{"compound": "WHf₂ZrS₅Se₃", "space_group": "Pm, no. 6", "method": "r2SCAN", "calculated bandgap energy [eV]": 0.0}
{"compound": "Fe2Pt3Pd3", "space_group": "P4mm", "system": "-2.25% biaxial strain in the (001) plane", "method": "PBEsol", "calculated bandgap energy [eV]": 0.0}
{"compound": "La₂PtZnGe₂", "space_group": "P6̄m2, no. 187", "system": "in the unit cell of La₂PtCdGe₂", "method": "PBE", "calculated bandgap energy [eV]": 0.0}
{"compound": "In₂NI", "space_group": "P6̄m2, no. 187", "method": "r2SCAN+rVV10", "remark": "doubtful: the gap is so narrow that the bands may be crossed or inverted", "calculated bandgap energy [eV]": 0.1}
{"compound": "HfZrTi₂O₈", "space_group": "Imm2, no. 44", "system": "under biaxial strain of +1.6% in the (001) plane", "method": "r2SCANh", "calculated bandgap energy [eV]": 3.7}
{"compound": "Mn2SiTeO7", "space_group": "Cm", "system": "-2.4% biaxial strain in the (001) plane, other dimensions held", "method": "PBEsol", "calculated bandgap energy [eV]": 1.0}
{"compound": "BiSb₃Se₂Te₄", "system": "2D sheet", "method": "HSE06", "calculated bandgap energy [eV]": 1.0}
{"compound": "Sn₅Si₇", "space_group": "P3m1, no. 156", "method": "PBE+D2", "calculated bandgap energy [eV]": 0.0}